Calculated properties

| compound | space group | theory | remark | unit-cell edge length c [Å] |
|---|---|---|---|---|
| CsZnBiF6 | P312 | r2SCAN | doubtful: two programs disagree under PBEsol | 6.356 |